Computed values

Compound & Space group & Case & Functional & Result & measured \\
\hline
CsNdTe2 & R-3m, #166 & Sb(Te) & the study of a defect (r²SCAN+rVV10, against HSE06's band edges, with one trapped carrier's self-interaction removed) & defect formation energy E_f (E_F at midgap, most favorable chemical potentials) 0.89 eV & - \\
β-B2O3 & - & - & HSE06 & formation enthalpy -2.47 eV/atom & B2O3 (amorphous): formation enthalpy -299.84 kcal/mol (298 K, glass) \\